Calculated properties

## free-standing ZrO2 slab (parent phase: monoclinic P21/c, orientation: (001), cation layers: 6), 2×1 cell, bare, doped with 2 Nd for Zr and 1 O vacancy per 54 Å² cell, dopants in the outermost cation layer
LDA on r2SCAN+rVV10 geometries results
remark: the same calculation in r2SCAN+rVV10 missed its lab check; includes a lasting rearrangement of the host; the doped film is only metastable with the dopants in the middle; includes a rearrangement of a face with the dopants in the middle
segregation energy from the film's middle (negative if favorable): -0.709 eV per Nd